DFT results

CH2C(CH2)N* → CH2CN* + CH2* on Cu(111) / rev-vdW-DF2 (remark: this method missed its lab check) / forward barrier Ea,fwd, referenced to the adsorbed reactant: 1.27 eV